Computed values

| formula | system | functional | shortest bond length between an Mo atom of the adsorbate and an P atom of the surface [Å] | largest-magnitude change in Mo-F bond length on adsorption (signed) [Å] |
|---|---|---|---|---|
| MoF6 on an initially clean (110) surface of InP | molecular adsorption, coverage 0.68 nm⁻² | r²SCAN+rVV10 | 2.72 | 0.131 |